compound & space group & case & functional & γ_surf [J/m2] \\
\hline
WP2 & Cmc21 & (010) surface, 16.7 Å film & BLYP & 1.0 \\
Ba2HfO4 & I4/mmm & (001) surface, 20.3 Å film & SevenNet-l3i5 (machine-learned potential) & 0.5 \\